Simulation summary

Within optPBE-vdW, a Co-for-Mg substitution in Mg1 O1 [Fm-3m] (1 in 27) (remark: doubtful: the run may have ended in a false, metastable or unconverged electronic or spin state) is found to have an energy of substitution of 4.70 eV.

Within r2SCAN+SOC, As2 Ga1 In5 N4 [Cm] is found to have a density of electronic states g(E) within roughly 0.4 eV on either side of the Fermi level of 0.063 states/eV per atom.